{"compound": "orthorhombic Sc4Bi3Se", "space_group": "Cmmm, orthorhombic", "system": "Immm site ordering, fraction of unlike pairs = 42%", "method": "PBEsol", "E_f [eV per atom]": -0.94}
{"compound": "tetragonal TiTaRu2Al4", "space_group": "P4mm, tetragonal", "method": "PET-OMat-S (machine-learned potential)", "E_f [eV per atom]": -0.37}
{"compound": "Hf2NbAl", "space_group": "Cmcm", "method": "MACE-MPA-0 (machine-learned potential)", "E_f [eV per atom]": -0.25}
{"compound": "monoclinic Cu2HgSnS2Te2", "space_group": "C2, monoclinic", "method": "PBEsol", "E_f [eV per atom]": -0.22}
{"compound": "tetragonal Ti2RuGe2", "space_group": "P4/mbm, tetragonal", "method": "r2SCAN", "E_f [eV per atom]": -0.63}
{"compound": "rhombohedral phosphorus sesquisulfide", "space_group": "R-3m, rhombohedral", "method": "rev-vdW-DF2", "E_f [eV per atom]": -0.04, "experiment": "P4S3 (A): formation enthalpy -53.5 kcal/mol (298 K)"}
{"compound": "Ag3SnF7", "space_group": "R3m", "method": "PBEsol", "E_f [eV per atom]": -1.60}
{"compound": "Ba2BiSb3S8", "space_group": "Cm", "method": "r²SCAN+D3(BJ)", "E_f [eV per atom]": -1.00}